DFT results

## Cs₂KIrH₆ (No. 225)
r2SCAN+rVV10 results
cell volume per atom: 16.8 Å³ per atom

## Ca2ThTeS3 (Amm2)
DFT-PBEsol results
εs: 13.7

## Sc₂Zr₂Au (No. 139)
MACE-MPA-0 (machine-learned potential) results
cell volume per atom: 22.0 Å³ per atom

## Sc₂CdO₄ (No. 160)
DFT (LDA) results
mh* (harmonic average over directions): 1.139 m₀

## ordered Ba₀.₅Sr₀.₅ (No. 221)
AM05 results
cell volume per atom: 57.2 Å³ per atom

## HfMoSi₂C₄ (No. 156), biaxial ε∥ = +1%, (0001) plane
SevenNet-l3i5 (machine-learned potential) results
cell volume per atom: 12.9 Å³ per atom

## ZnGaSnBi₃ (No. 5)
DFT-HSE06 results
calculated Eg: 0.00 eV

## TiWGe (P-62m)
PBEsol+DMFT results
largest long-lived d-shell local moment in the paramagnetic state: 0.079 μ_B
maximum instantaneous local moment of a d shell: 1.584 μ_B
mass enhancement m*/m: 1.056

## VCu₃ (No. 139), cell parameters taken from VNi₃
BLYP results
net spin moment: 0.43 μ_B/atom

## BePb2Zn2Te5 (R3m)
DFT-HSE06 results
formation energy from the elements: -0.39 eV atom⁻¹

## CaMg₆Sc (No. 187)
DFT-HSE06 results
remark: doubtful: it includes the strain energy of another functional's geometry
formation energy from the elements: -0.02 eV atom⁻¹

## KNbO₂ (No. 160)
DFT (LDA) results
remark: doubtful
average electron effective mass: 0.67 m₀

## YPd₂Zn (No. 225)
DFT-PBEsol results
cell volume per atom: 17.3 Å³ per atom

## Ca2MnO2Cl2 (I4/mmm)
PBEsol+SOC results
mean density of states in a window of roughly ±0.2 eV centred on EF: 0.328 states/eV per atom
maximum local spin moment: 3.771 μ_B
maximum absolute site-resolved orbital moment m_orb: 0.010 μ_B

## ordered MgS₀.₂Se₀.₈ (No. 71), +2.4% strain applied along the [010] axis
DFT-PBEsol results
wavenumber of the lowest-lying optical phonon at the Brillouin zone centre (negative if imaginary): 81.47 cm-1
κl,avg (300 K): 4.925 W m⁻¹ K⁻¹
orientation-averaged phonon thermal conductivity at 300 K for isotopically pure material: 4.978 W m⁻¹ K⁻¹

## Al₃NPSb (No. 156)
DFT-PBEsol results
calculated Eg: 0.00 eV

## Ti₂W₅ (No. 166)
DFT-PBEsol results
ρ(300 K): 11.3 μΩ·cm

## W4GeSi7 (Pmm2)
BEEF-vdW results
calculated Eg: 0.00 eV

## Sc₃Co₂Sn (No. 123)
PBEsol+DMFT results
largest long-lived d-shell local moment in the paramagnetic state: 0.221 μ_B
maximum instantaneous local moment of a d shell: 1.412 μ_B
mass enhancement m*/m: 1.329

## delafossite CuGaO2 (R-3m)
DFT-HSE06 results
a-axis lattice constant: 2.984 Å
lattice constant c: 17.18 Å
ρ: 6.216 g/cm3
average nearest-neighbor distance: 1.893 Å
expt.: a = 2.98 Å (delafossite), density 6.034 g/cm³ (X-ray)

## MgS₂O₆ (No. 146)
SCAN+rVV10 results
formation energy from the elements: -1.81 eV atom⁻¹

## Ag₃PdCu₂Sn₂ (No. 38)
HISS results
cell volume per atom: 16.9 Å³ per atom

## Sc4PAs3 (Cmmm), -1.5% uniaxial strain along [010]
DFT-PBEsol results
wavenumber of the lowest-lying optical phonon at the Brillouin zone centre (negative if imaginary): 117.2 cm-1

## Sc₂HfSnC (No. 123)
DFT-r2SCAN results
mean density of states in a window of roughly ±0.2 eV centred on EF: 0.503 states/eV per atom
Drude ħω_p (rms average over x, y and z): 3.686 eV
bare in-plane plasma frequency ωp,ab: 3.606 eV
Drude plasma frequency for light polarized along c: 3.841 eV
orientationally averaged ρλ figure of merit: 16.08 10⁻¹⁶ Ω m²
basal-plane ρλ: 16.75 10⁻¹⁶ Ω m²